DFT results

With DFT (r2SCAN), we obtain for half-Heusler ZrNiBi(110) surface (8.8 Å film) an E_vac − E_F of 4.1 eV.

With DFT (LDA), we obtain for a film with its surfaces parallel to the (001) planes of chromium zirconium sulfide Cr2ZrS4 (about 11 Å thick (on the ordered crystal's own axes)) an E_vac − E_F of 4.7 eV.

With BEEF-vdW, we obtain for the (110) surface of ZrPd4Zn5 (space group P4/mmm) (4.3 Å film) an E_vac − E_F of 4.6 eV.

With hybrid DFT (HSE06), we obtain for a (110) slab of magnesium yttrium selenide MgY2Se3 (space group I4/mmm, tetragonal) (11.2 Å film) an E_vac − E_F of 2.7 eV.

Calculations on the (110) surface of Ca3PbH2 (space group Cmcm) (6.9 Å film) with HSEsol (remark: doubtful) yield an E_vac − E_F of 2.7 eV.

With hybrid DFT (HSE06), we obtain for a (100) slab of SrZn2InGa intermetallic (space group Imm2, orthorhombic) (8.7 Å film) an E_vac − E_F of 3.6 eV.

Calculations on a (100) film of Ca2AgIn (about 10 Å thick ({110} on the underlying cubic axes), with Sr for the outermost Ca) with DFT (r2SCAN) yield an E_vac − E_F of 2.9 eV.

Calculations on a film with its surfaces parallel to the (110) planes of ordered Sr1.5Ca0.5Zn (about 8 Å thick, with Cd for the outermost Ca) with WC yield an E_vac − E_F of 1.3 eV.

Calculations on a (11-20) film of KBaBi (about 12 Å thick, with Au for the outermost K) with N12-SX yield an E_vac − E_F of 2.9 eV.

With HISS, we obtain for a (100) slab of lanthanum palladium manganese germanide LaPdMnGe2 (space group I-4m2, tetragonal) (4.2 Å film) (remark: doubtful) an E_vac − E_F of 3.7 eV.

Calculations on a (101) film of BaRu2As2 (about 8 Å thick (on the ordered crystal's own axes), with P for the outermost As) with BLYP yield an E_vac − E_F of 3.7 eV.

Calculations on a (110) film of Ta2S3 (about 11 Å thick) with DFT (PBEsol) yield an E_vac − E_F of 3.5 eV.

With hybrid DFT (HSE06), we obtain for the (101) surface of BaScAs (space group P4/nmm) (4.0 Å film) an E_vac − E_F of 3.1 eV.

With BEEF-vdW, we obtain for a (100) slab of Ta6Nb intermetallic (space group C2/m, monoclinic) (5.1 Å film) an E_vac − E_F of 4.3 eV.

With DFT (PBEsol), we obtain for beta-TiCu4(100) surface (6.7 Å film) an E_vac − E_F of 4.4 eV.

Calculations on the (110) surface of RuSn4 (space group Ccce) (5.5 Å film) with DFT (r2SCAN) yield an E_vac − E_F of 4.6 eV.

With WC, we obtain for the (110) surface of Y3AgZn2 (space group P4/mmm) (10.0 Å film) an E_vac − E_F of 2.7 eV.

Calculations on a (110) slab of lanthanum zinc silicide LaZnSi (space group I41md, tetragonal) (7.5 Å film) with AM05 yield an E_vac − E_F of 3.0 eV.

With SCAN, we obtain for Bi substituting for Zr in a sheet of HfZrS2Se2 (25% Bi) an E_vac − E_F of 6.5 eV.

Calculations on the (10-10) surface of HfRh3Ge2 (space group P63/mmc) (7.3 Å film) with DFT (r2SCAN) yield an E_vac − E_F of 4.7 eV.

Calculations on the (100) surface of PtIn5 (space group P21/m) (8.3 Å film) with DFT (r2SCAN) yield an E_vac − E_F of 4.1 eV.

With SOGGA, we obtain for a film with its surfaces parallel to the (110) planes of silver zinc telluride AgZnTe2 (about 9 Å thick, with S for the outermost Te) (remark: doubtful: the cells may differ in a second way, such as a distortion that only some of them made, so their differences needn't come from the stated change) an E_vac − E_F of 5.3 eV.

Calculations on a (001) slab of platinum phosphide Pt5P2 (space group C2/c, monoclinic) (3.7 Å film) with DFT (PBEsol) yield an E_vac − E_F of 5.0 eV.

With r2SCAN+SOC, we obtain for a (001) slab of Pd3AgZn intermetallic (space group C2/m, monoclinic) (7.0 Å film) an E_vac − E_F of 4.4 eV.

Calculations on a (100) slab of W2Mo8Cr intermetallic (space group C2/m, monoclinic) (15.3 Å film) with BEEF-vdW yield an E_vac − E_F of 4.4 eV.

With vdW-DF3-opt1, we obtain for orthorhombic Cu3Ge(001) surface (13.5 Å film) an E_vac − E_F of 4.7 eV. In experiments on Cu3Ge (ε1 (orthorhombic), Pmmn), the work function is 4.47 eV (film, epitaxial on c-plane sapphire, twinned, average over surface, KPFM).

With hybrid DFT (HSE06), we obtain for a (11-20) slab of MnNi3Ga2 intermetallic (space group P-3m1, trigonal) (8.1 Å film) an E_vac − E_F of 4.6 eV.

Calculations on a film with its surfaces parallel to the (110) planes of FeCo5Al4 intermetallic (about 8 Å thick) with DFT (r2SCAN) (remark: doubtful) yield an E_vac − E_F of 4.9 eV.

Calculations on a (101) slab of Mg4AgGa5 intermetallic (space group P4/mmm, tetragonal) (8.9 Å film) with DFT (r2SCAN) (remark: doubtful: the cells may differ in a second way, such as a distortion that only some of them made, so their differences needn't come from the stated change) yield an E_vac − E_F of 3.9 eV.

With DFT (r2SCAN), we obtain for a (100) slab of PdNi4 intermetallic (space group C2/m, monoclinic) (3.6 Å film) an E_vac − E_F of 4.6 eV.

With hybrid DFT (HSE06), we obtain for a (100) slab of TaIr2Cu intermetallic (space group I4/mmm, tetragonal) (7.9 Å film) an E_vac − E_F of 4.7 eV.

Calculations on a (10-10) slab of ScRuIn intermetallic (space group P-62m, hexagonal) (4.4 Å film) with hybrid DFT (HSE06) yield an E_vac − E_F of 3.9 eV.